* monoclinic HfO2 (P21/c), Nb on Hf's site next to Y on Hf's site, in its lowest form at each charge: HSE06 (remark: the supercell may bias an open shell's anisotropy; not checked against measurements) slope of the formation energy with tensile biaxial strain in the (001) plane (charge -1, Fermi level at the valence band top) -125 meV/%, slope of the formation energy with tensile strain under uniaxial stress along [100] (charge -1, Fermi level at the valence band top) -72 meV/%